Simulation summary

r2SCAN-L run on Cd7ZnS8 (Imm2), neutral Li interstitial, 32-atom cell, from the pure elements (remark: doubtful: it includes the strain energy of another functional's geometry) finished: defect formation enthalpy ΔH_f = -0.48 eV
PBEsol run on SnPd4BaP2 (P4/mmm), neutral antisite Pd on the Sn sublattice, 32-atom supercell, elemental reference states finished: defect formation enthalpy ΔH_f = 1.78 eV
MS0 run on AlGa7N6P2 (Cm), neutral antisite Al on the Ga sublattice (site 6 of 7), 32-atom supercell, elemental reference states (remark: doubtful: it includes the strain energy of another functional's geometry) finished: defect formation enthalpy ΔH_f = -1.40 eV
PBEsol run on Ga2CoMn (P4/mmm), neutral Co-site vacancy, 32-atom supercell, elemental reference states finished: defect formation enthalpy ΔH_f = 0.50 eV
BEEF-vdW run on Y4Si3 (I-43d), neutral O in an interstitial position, Si-rich limit, 28-atom supercell (remark: doubtful: it includes the strain energy of another functional's geometry) finished: defect formation enthalpy ΔH_f = -3.59 eV
PBEsol run on NbKRb2O4 (I-42m), neutral interstitial O, 32-atom supercell, elemental reference states finished: defect formation enthalpy ΔH_f = 0.12 eV
HSE06 run on Ga4CoIr2 (R-3m), neutral antisite Co on the Ga sublattice (13-fold site), 28-atom supercell, elemental reference states (remark: doubtful: it includes the strain energy of another functional's geometry) finished: defect formation enthalpy ΔH_f = -2.21 eV
PET-MAD-S 1.6 (machine-learned potential) run on Sc2Te3 (C2/m), neutral interstitial Te, Te-rich limit, 30-atom supercell finished: defect formation enthalpy ΔH_f = 1.93 eV
PBEsol run on FeMoV6 (P4/mmm), neutral antisite Fe on the vanadium sublattice (site 2 of 3), 32-atom supercell, elemental reference states finished: defect formation enthalpy ΔH_f = -0.54 eV
r2SCAN run on rhombohedral Zn2GeO4, neutral Ge-site vacancy, 42-atom supercell, elemental reference states finished: defect formation enthalpy ΔH_f = 10.15 eV
HSE06 run on GaPd3Ca2 (R-3m), neutral Ga-site vacancy, 24-atom supercell, elemental reference states (remark: doubtful: it includes the strain energy of another functional's geometry) finished: defect formation enthalpy ΔH_f = 2.36 eV
PET-OMat-S (machine-learned potential) run on Sr2GeTe4 (Ama2), neutral Te-site vacancy (site 1 of 3), 28-atom supercell, elemental reference states finished: defect formation enthalpy ΔH_f = 1.09 eV
r2SCAN run on Sc3SnCN (P-3m1), neutral Sc vacancy (next to 6 N), 36-atom cell, from the pure elements (remark: doubtful) finished: defect formation enthalpy ΔH_f = 4.05 eV
r2SCAN run on Hf6RuGa2 (P-62m), neutral Hf-on-Ga antisite, 27-atom cell, from the pure elements finished: defect formation enthalpy ΔH_f = 1.60 eV
PBEsol run on Pd3PtMg2 (Cmmm), neutral Pd-site vacancy (next to 4 Mg, 4 Pd and 4 Pt), 36-atom supercell, elemental reference states finished: defect formation enthalpy ΔH_f = 1.60 eV
r2SCAN run on La2RuFeSi4 (Amm2), neutral Ru-on-Fe antisite, 32-atom cell, from the pure elements (remark: doubtful: it includes the strain energy of another functional's geometry) finished: defect formation enthalpy ΔH_f = -1.28 eV
HSE06 run on TiHf5C3N3 (P3m1), neutral N-site vacancy (site 1 of 3), 36-atom supercell, elemental reference states (remark: doubtful: it includes the strain energy of another functional's geometry) finished: defect formation enthalpy ΔH_f = 2.53 eV
PET-OMAD-S (machine-learned potential) run on La4InTe3 (I4/mmm), neutral In interstitial, 32-atom cell, from the pure elements finished: defect formation enthalpy ΔH_f = 1.76 eV
MACE-MPA-0 (machine-learned potential) run on Sn5C3Ge2 (P3m1), neutral Sn-site vacancy (site 5 of 5), 30-atom supercell, elemental reference states finished: defect formation enthalpy ΔH_f = -0.05 eV
MACE-MPA-0 (machine-learned potential) run on V3Rh5 (Amm2), neutral V vacancy (site 1 of 3), 32-atom cell, Rh-rich finished: defect formation enthalpy ΔH_f = 1.49 eV
LDA run on K3Cu3As2 (R-3m), neutral K vacancy (14-fold site), 32-atom cell, from the pure elements (remark: doubtful: it includes the strain energy of another functional's geometry) finished: defect formation enthalpy ΔH_f = 1.93 eV
PBEsol run on La4B2N5 (C2/m), neutral La-site vacancy (10-fold site), 33-atom supercell, elemental reference states finished: defect formation enthalpy ΔH_f = 5.31 eV
PBEsol run on Al2Ga6N5As3 (P1), neutral N-site vacancy (site 1 of 5), 32-atom supercell, elemental reference states (remark: doubtful: it relaxed to a cell whose proportions differ from the given one's by over 8%) finished: defect formation enthalpy ΔH_f = 1.82 eV
r2SCAN+SOC run on ZrLi2Cs2Se4 (C222), neutral Li-site vacancy (site 2 of 2), 36-atom supercell, elemental reference states (remark: doubtful: it includes the strain energy of another functional's geometry) finished: defect formation enthalpy ΔH_f = 3.31 eV
PBEsol run on BiBaO3 (R3), neutral O-site vacancy (site 2 of 2), 30-atom supercell, elemental reference states finished: defect formation enthalpy ΔH_f = 1.29 eV
HSE06 run on PbMg2F6 (P-31m), neutral F-site vacancy, 27-atom supercell, elemental reference states (remark: doubtful: it includes the strain energy of another functional's geometry) finished: defect formation enthalpy ΔH_f = 6.05 eV
HSE06 run on Nb10Si7 (P-31m), neutral Si-site vacancy (6-fold site), Nb-rich limit, 34-atom supercell finished: defect formation enthalpy ΔH_f = 0.00 eV
r2SCAN run on InHgTlCl6 (P312), neutral interstitial Cl, 27-atom supercell, elemental reference states finished: defect formation enthalpy ΔH_f = 0.75 eV
r2SCAN+D3(BJ) run on As (P-3m1), neutral interstitial As, 36-atom supercell, elemental reference states finished: defect formation enthalpy ΔH_f = 1.98 eV
r2SCAN run on Si5Ge3Sn2 (Cm), neutral Sn-site vacancy (next to 4 Ge), 30-atom supercell, elemental reference states finished: defect formation enthalpy ΔH_f = 2.73 eV
PBEsol run on Pd2PtSc5 (Fmmm), neutral Pd-site vacancy, 32-atom supercell, elemental reference states (remark: doubtful: it relaxed to a cell whose proportions differ from the given one's by over 8%) finished: defect formation enthalpy ΔH_f = 1.93 eV
r2SCAN run on AlAg5Au2 (Pbam), neutral Au-site vacancy, 32-atom supercell, elemental reference states finished: defect formation enthalpy ΔH_f = 1.05 eV